Crystal	Symmetry	Method	Remark	Formation energy from the elements [eV per atom]
Li4FeN2	Immm	SOGGA	doubtful: it includes the strain energy of another functional's geometry	-0.26
MgNiAs	F-43m	RPA@r2SCAN	doubtful: it includes the strain energy of another functional's geometry	-0.44
C6H5IN2	P-1	r2SCAN+D4	-	-0.02
Cu3AsS3Se	Amm2	DFT-r2SCAN	-	-0.27